DFT results

Formula & Case & Method & Remark & ΔE$_{seg}$ for the lowest-energy segregation site, bulk NiSi substitutional reference (negative = attractive) [eV] \\
\hline
Al substituting for Si at the (110) twin boundary in MnP-type NiSi & one solute atom per 0.68 nm² & RPBE & not checked against measurements & -0.29 \\